Task: estimate the HSE06 on r2SCAN geometries result for an O atom (bonded to 1 Ga and 3 Zn; 2.75 Å from the defect) at interstitial H (charge +1; as a hydroxyl; nearest metals Zn at 2.4 Å, Zn at 2.4 Å, Zn at 2.4 Å, Ga at 2.4 Å and In at 2.7 Å) in low-density a-InGaZnO₄ (ρ = 5.53 g/cm³) (remark: such values missed their lab check; a learned potential made the glass).
Answer: oxygen-17 quadrupolar coupling C_Q 2.21 MHz

Task: estimate the HSE06 result for the vacancy–phosphorus complex (VC–PSi) in 4H-SiC (4H polytype, charge +2, spin 1/2, on the quasi-cubic site of C and the quasi-cubic site of Si, about C3v symmetry, nucleus: C with 4 Si at 1.85 to 1.90 Å, 4.87 Å from the atom with the most spin, mean of 3 alike).
Answer: smallest-magnitude principal value of the ¹³C hyperfine tensor 10.3 MHz, intermediate-magnitude principal value of the ¹³C hyperfine tensor 10.6 MHz, principal ¹³C hyperfine coupling constant of largest magnitude 19.1 MHz and core contribution to A_iso(¹³C) -2.71 MHz